r²SCAN run on CaLa4Ir2 (Ima2) finished: volume = 33.0 Å³ per atom